Calculated properties

Crystal, Symmetry, System, Method, Remark, Result
MnCo2Ga3, P4/mmm, at 12 GPa, PBEsol+DMFT, -, largest lasting moment of a d shell in the paramagnet 2.039 μB; largest instantaneous moment of a d shell 2.635 μB
hexagonal BaPdAs, P-6m2, -, PBEsol+DMFT, -, largest lasting moment of a d shell in the paramagnet 0.027 μB; largest instantaneous moment of a d shell 0.646 μB; mass enhancement of the quasiparticles 1.017
hexagonal NbAu2, P6/mmm, +2% (0001) biaxial strain, PBEsol+DMFT, -, largest lasting moment of a d shell in the paramagnet 0.105 μB; largest instantaneous moment of a d shell 1.776 μB; mass enhancement of the quasiparticles 1.125
Y2FeC, Immm, +0.5% biaxial strain in the (001) plane, PBEsol+DMFT, -, largest lasting moment of a d shell in the paramagnet 0.701 μB; largest instantaneous moment of a d shell 1.891 μB; mass enhancement of the quasiparticles 1.664
cubic IrPd3, Pm-3m, -, PBEsol+DMFT, -, largest lasting moment of a d shell in the paramagnet 0.046 μB; largest instantaneous moment of a d shell 0.764 μB; mass enhancement of the quasiparticles 1.058
monoclinic ScBiRu2O6, C2/m, -, PBEsol+DMFT, -, largest lasting moment of a d shell in the paramagnet 0.395 μB; largest instantaneous moment of a d shell 1.485 μB; mass enhancement of the quasiparticles 1.461
monoclinic LaY2Co4Sn2, C2/m, -, PBEsol+DMFT, -, largest lasting moment of a d shell in the paramagnet 0.460 μB; largest instantaneous moment of a d shell 1.496 μB; mass enhancement of the quasiparticles 1.624
Co2PtNi, P4/mmm, "-2.4% biaxial strain in the (001) plane, other dimensions held", PBEsol+DMFT, -, largest lasting moment of a d shell in the paramagnet 1.007 μB; largest instantaneous moment of a d shell 1.678 μB; mass enhancement of the quasiparticles 2.463
tetragonal Fe6Sc2N, P4/mmm, using the Fe6Ga2N cell parameters, PBEsol+DMFT, -, largest lasting moment of a d shell in the paramagnet 1.318 μB; largest instantaneous moment of a d shell 2.083 μB; mass enhancement of the quasiparticles 2.386
Cr3Te4, R-3, -, PBEsol+DMFT, -, largest lasting moment of a d shell in the paramagnet 0.229 μB; largest instantaneous moment of a d shell 1.974 μB; mass enhancement of the quasiparticles 1.218
tetragonal BaVNiP2, I-4m2, -2% (001) biaxial strain, PBEsol+DMFT, -, largest lasting moment of a d shell in the paramagnet 0.722 μB; largest instantaneous moment of a d shell 1.969 μB; mass enhancement of the quasiparticles 1.646
tetragonal RbCuMnTe2, I-4m2, "under uniaxial strain of +2.4% in the [001] direction, other dimensions fixed", PBEsol+DMFT, -, largest lasting moment of a d shell in the paramagnet 4.768 μB; largest instantaneous moment of a d shell 4.793 μB
hexagonal Zr3PtNiAgAl3, P-62m, -, PBEsol+DMFT, -, largest lasting moment of a d shell in the paramagnet 0.000 μB; largest instantaneous moment of a d shell 1.003 μB; mass enhancement of the quasiparticles 1.022
cubic MgRh2S4, Fd-3m, -, PBEsol+DMFT, -, largest lasting moment of a d shell in the paramagnet 0.000 μB; largest instantaneous moment of a d shell 1.156 μB
TaMnIr2, Pmmm, at 6 GPa, PBEsol+DMFT, not the ground state, largest lasting moment of a d shell in the paramagnet 1.899 μB; largest instantaneous moment of a d shell 2.606 μB
TiTa2S2Se4, P3m1, -, PBEsol+DMFT, -, largest lasting moment of a d shell in the paramagnet 0.050 μB; largest instantaneous moment of a d shell 1.442 μB; mass enhancement of the quasiparticles 1.002
B20 manganese monosilicide, -, +1% (110) biaxial strain, PBEsol+DMFT, -, largest lasting moment of a d shell in the paramagnet 0.711 μB; largest instantaneous moment of a d shell 1.984 μB; mass enhancement of the quasiparticles 1.875
monoclinic SnMoSSe3, Pm, -, PBEsol+DMFT, -, largest lasting moment of a d shell in the paramagnet 0.373 μB; largest instantaneous moment of a d shell 1.873 μB; mass enhancement of the quasiparticles 1.222
tetragonal CrPt4, I4/m, -, PBEsol+DMFT, not the ground state, largest lasting moment of a d shell in the paramagnet 3.457 μB; largest instantaneous moment of a d shell 3.722 μB
orthorhombic VSi2C3, Cmc21, using the MoSi2C3 cell parameters, PBEsol+DMFT, -, largest lasting moment of a d shell in the paramagnet 0.566 μB; largest instantaneous moment of a d shell 1.794 μB; mass enhancement of the quasiparticles 1.475
tetragonal Fe4Pd3, I4/mmm, -, PBEsol+DMFT, -, largest lasting moment of a d shell in the paramagnet 2.698 μB; largest instantaneous moment of a d shell 2.869 μB
orthorhombic FeBi2O6, Pnnm, -, PBEsol+DMFT, -, largest lasting moment of a d shell in the paramagnet 2.622 μB; largest instantaneous moment of a d shell 2.949 μB
orthorhombic VZnHgGa, Amm2, -, PBEsol+DMFT, -, largest lasting moment of a d shell in the paramagnet 1.136 μB; largest instantaneous moment of a d shell 2.311 μB; mass enhancement of the quasiparticles 2.031
rhombohedral Ge2MnTe4, R-3m, -, PBEsol+DMFT, -, largest lasting moment of a d shell in the paramagnet 3.609 μB; largest instantaneous moment of a d shell 3.758 μB